DFT results

Compound; Case; Method; Remark; Elastic constant C44 [GPa]; Elastic constant C55 [GPa]; Elastic constant C66 [GPa]
polar o-phase of Hf₀.₅Zr₀.₅O₂ (Pca2₁); ε_biax = 0%, (101) film, one Hf₁₆Zr₁₆O₆₄ SQS, monodomain, axes: 1 long, 3 along P (P = 0 in fluorite); r2SCAN+rVV10; not checked against measurements; 94; 95; 135
Pca2_1 ZrO₂:Mo with 6.25% Mo and 3.12% charge-compensating vacancies, both on the cation sublattice; zero stress, single Zr₂₉Mo₂O₆₄ SQS, single domain, axis 1 ∥ long axis, axis 3 ∥ P (fluorite reference); PBEsol; not checked against measurements; 72; 72; 107
ZrO₂ (polar orthorhombic, No. 29) doped with Ga on 3.12% of cation sites and F on 1.56% of anion sites; zero stress, single Zr₃₁GaO₆₃F SQS, single domain, axis 1 ∥ long axis, axis 3 ∥ P (fluorite reference); r2SCAN+rVV10; not checked against measurements; 82; 82; 119
Gd- and Ta-codoped o-HfO₂ (Pca2₁), Gd at 12.5% and Ta at 12.5% of the cation sublattice; zero stress, single Hf₂₄Gd₄Ta₄O₆₄ SQS, single domain, axis 1 ∥ long axis, axis 3 ∥ P (fluorite reference); HSE06; not checked against measurements; 90; 74; 120